DFT results

Task: estimate the DFT-r2SCAN result for Cs2MnCl5Br (space group I4mm) (remark: doubtful).
Answer: average electron effective mass 1.06 m₀